According to HISS, C10F22 [P-1] has an electron band mass of 2.58 mₑ. According to OFR2, Al$_3$InAsSb$_3$ [R3m] has an electron band mass of 0.08 mₑ. At the HSE06 level, baddeleyite-type TiO$_2$ (+1% axial strain in the [010] direction) (remark: doubtful) shows an electron band mass of 1.87 mₑ. When unstrained TiO2 (anatase, I41/amd) is measured, the electron mass is 1 m_e (smallest effective mass, slightly oxygen-deficient). At the GGA-PBEsol level, HgK$_2$SiTe$_4$ [I$\bar{4}$2m] (-0.75% axial strain in the [001] direction) shows an electron band mass of 0.28 mₑ. At the GGA-PBEsol level, Al2GeSe [I-42d] (-1.6% biaxial strain in the (001) plane) shows an electron band mass of 0.32 mₑ. At the r²SCAN level, Cd$_2$GeSiN$_4$ [I$\bar{4}$2m] (ε$_{biax}$ = +3% in the (001) plane) shows an electron band mass of 0.15 mₑ. At the SCAN level, Cs$_2$GeClBr$_3$ [Immm] (ε$_{biax}$ = -2% in the (001) plane) shows an electron band mass of 0.17 mₑ. According to BLYP+D3, K3SbO4 [P-43n] has an electron band mass of 0.49 mₑ. At the optB88-vdW level, monoclinic BiSrO$_3$ (ε$_{biax}$ = +3% in the (010) plane) shows an electron band mass of 0.40 mₑ. At the HSE06 level, BaGe$_2$Te$_3$ [P$\bar{3}$m1] (at the lattice parameters of BaSn$_2$Te$_3$) shows an electron band mass of 0.23 mₑ. At the r²SCAN level, LiSb$_3$O$_4$F$_2$ [Amm2] (remark: doubtful: two programs disagree under PBEsol) shows an electron band mass of 0.67 mₑ. At the HSE06 level, RbTaP2O8 [C2/m] (+0.5% uniaxial strain along [001]) (remark: doubtful) shows an electron band mass of 1.11 mₑ. At the GGA-PBEsol level, MnRb$_2$I$_4$ [I4/mmm] (remark: not the ground state) shows an electron band mass of 0.86 mₑ. According to GGA-PBEsol, InCd$_2$LiTe$_4$ [I$\bar{4}$2m] has an electron band mass of 0.12 mₑ. According to LAK, Sc6AsN5 [P31m] has an electron band mass of 1.06 mₑ. At the rSCAN level, tetragonal SiS$_2$ [I$\bar{4}$2d] (P = 1.5 GPa) shows an electron band mass of 0.47 mₑ. At the GGA-PBEsol level, Sn$_2$BiScPb$_2$O$_9$ [Cmmm] (remark: doubtful) shows an electron band mass of 0.40 mₑ. According to r²SCAN, Ga$_2$AgNaSe$_4$ [I$\bar{4}$2m] has an electron band mass of 0.15 mₑ. According to TASK, WHgO$_4$ [Cmcm] has an electron band mass of 0.50 mₑ. At the TM level, MgZrTe2 [P63/mmc] (remark: doubtful: the gap is so narrow that the bands may be inverted) shows an electron band mass of 0.60 mₑ. At the GGA-PBEsol level, SbGa3Se4Te2 [Cm] (+1.6% uniaxial strain along [100], other dimensions held) shows an electron band mass of 0.47 mₑ. According to r²SCAN, BiBa$_5$AsO$_2$ [Cm] has an electron band mass of 0.76 mₑ. According to HLE16, ZrHf$_4$S$_6$Se$_4$ [P3m1] has an electron band mass of 0.77 mₑ. At the r²SCAN+D3(BJ) level, CBr$_4$ [I$\bar{4}$2m] (P = 2 GPa) shows an electron band mass of 0.98 mₑ. According to LDA, Mo$_2$S$_2$SeTe [P3m1] (ε$_{biax}$ = -2% in the (0001) plane) has an electron band mass of 0.52 mₑ. At the r²SCAN level, PbGe$_2$F$_6$ [C2/m] shows an electron band mass of 0.78 mₑ. According to GGA-PBEsol, Ga$_8$P$_7$Sb [I$\bar{4}$2m] (ε$_{biax}$ = +0.8% in the (001) plane) has an electron band mass of 0.14 mₑ. At the r²SCAN level, AlIn$_5$P$_6$ [Pm] (ε$_{biax}$ = +0.75% in the (010) plane) shows an electron band mass of 0.10 mₑ. According to WC, VBaSbO$_6$ [P312] has an electron band mass of 0.95 mₑ. At the optPBE-vdW level, AgC6F5 [Cmcm] shows an electron band mass of 1.51 mₑ. At the GGA-PBEsol level, In$_3$ScS$_6$ [R$\bar{3}$] (ε$_{biax}$ = +0.5% in the (10$\bar{1}$0) plane) shows an electron band mass of 0.15 mₑ. At the rVV10 level, HgLi$_2$SiSe$_3$Te [Cc] shows an electron band mass of 0.11 mₑ.